Simulation summary

* NiPt2Rh (P4/mmm, no. 123): DFT-r2SCAN Ni 3d PDOS at E_F (states/eV/Ni atom) 1.70, Rh 4d PDOS at E_F (states/eV/Rh atom) 1.39, Pt 5d PDOS at E_F (states/eV/Pt atom) 0.65
* NbPd5Pt6 (Immm, no. 71): DFT-r2SCAN Nb 4d PDOS at E_F (states/eV/Nb atom) 0.58, Pd 4d PDOS at E_F (states/eV/Pd atom) 1.06, Pt 5d PDOS at E_F (states/eV/Pt atom) 1.06
* Rh3Ir2Pt (P4/mmm): DFT-r2SCAN Rh 4d PDOS at E_F (states/eV/Rh atom) 1.18, Ir 5d PDOS at E_F (states/eV/Ir atom) 1.04, Pt 5d PDOS at E_F (states/eV/Pt atom) 0.83
* Ge3Mn10Si3 (P-62m, no. 189): DFT-r2SCAN Mn 3d PDOS at E_F (states/eV/Mn atom) 0.44, Ge 4s PDOS at E_F (states/eV/Ge atom) 0.017, Ge 4p PDOS at E_F (states/eV/Ge atom) 0.15, Si 3p PDOS at E_F (states/eV/Si atom) 0.15